crystal & symmetry & system & theory & remark & result \\
\hline
B2 RuAl & Pm-3m & neutral Al vacancy, 32-atom cell, Ru-rich & DFT-PBEsol & - & ΔE$_{f}$ 3.33 eV \\
PtRh & P4/mmm & - & DFT-PBE & - & density of electronic states g(E) within roughly 0.2 eV on either side of the Fermi level 1.683 states/eV per atom; average Fermi velocity 4.343 10⁵ m/s \\
AgAuTi$_{6}$ & Fm$\bar{3}$m & $\mathrm{Ag_{Ti}}$ (q = 0), 32-atom cell & DFT-PBE & doubtful & net magnetic moment of the simulation cell (spin only) 1.948 Bohr magnetons \\
N$_{2}$ScY & C2/m & (010) face, 5.0 Å film & DFT-PBEsol & - & ionisation energy 3.12 eV \\